Nb6TeSe (Pm-3) / LDA / atomic volume 16.9 Å^3/atom
PtMoNbTi (F-43m) / AM05 / D(E) averaged from about 0.2 eV below to about 0.2 eV above EF 0.951 states/eV per atom / average electron speed at the Fermi level 3.314 10⁵ m/s
AlZn2Cu3 (Cmmm) / HSE06 / D(E) averaged from about 0.2 eV below to about 0.2 eV above EF 0.157 states/eV per atom
CrPt5 (P4/mmm) / HISS / magnetic moment per atom 0.27 μB per atom